With r2SCAN meta-GGA, we obtain for a neutral oxygen vacancy defect (site 2 of 4) in tetragonal K3NbO9Ta2 (P4/mmm) (30-atom cell, from the pure elements) (remark: doubtful: it includes the strain energy of another functional's geometry) a formation enthalpy of 6.01 eV.